carbon diselenide (space group #164); r2SCAN; density of states N(E) averaged over approximately EF ± 0.4 eV: 0.537 states/eV per atom
Ti5Ge3O (space group #193); LDA; density of states N(E) averaged over approximately EF ± 0.4 eV: 0.594 states/eV per atom
HfTiAsSb (space group #186); r2SCAN-L; density of states N(E) averaged over approximately EF ± 0.4 eV: 0.695 states/eV per atom
calcium copper oxide (CaCu2O3) (space group #59), +0.5% biaxial strain in the (001) plane; HSE06; density of states N(E) averaged over approximately EF ± 0.4 eV: 0.201 states/eV per atom; strain energy: 0.405 meV atom⁻¹; direction-averaged in-plane stress σip (positive for tension): 0.993 GPa
HfPd9Si2 (space group P4/mmm); BEEF-vdW; density of states N(E) averaged over approximately EF ± 0.4 eV: 0.345 states/eV per atom
V12GeAs3 (space group #202); r2SCAN; density of states N(E) averaged over approximately EF ± 0.4 eV: 0.868 states/eV per atom
Ti-Mo-Al-Ni compound Ti2Mo8AlNi (space group #2); N12; density of states N(E) averaged over approximately EF ± 0.4 eV: 1.001 states/eV per atom
VCo6Ge6 (space group P6/mmm); optB86b-vdW; density of states N(E) averaged over approximately EF ± 0.4 eV: 0.880 states/eV per atom; spin polarisation near the Fermi level: 6.89 %; largest local magnetic moment (spin contribution): 1.385 μ_B
Sb3Se4 (space group #176); SG4; density of states N(E) averaged over approximately EF ± 0.4 eV: 0.432 states/eV per atom
C12H16Cl2AuN4O2 (space group P-1), +1.6% biaxial strain in the (001) plane, other dimensions held; r2SCAN+D3(BJ) (remark: doubtful: the average over energy may be far from the value at the Fermi level itself, and can even change the other way); density of states N(E) averaged over approximately EF ± 0.4 eV: 0.074 states/eV per atom
LiZrNiIn (space group P4222); r2SCAN; density of states N(E) averaged over approximately EF ± 0.4 eV: 0.550 states/eV per atom; energy relative to the F-43m ordering: 251.4 meV atom⁻¹
Pt4Se7Te (space group #156); rVV10; density of states N(E) averaged over approximately EF ± 0.4 eV: 0.331 states/eV per atom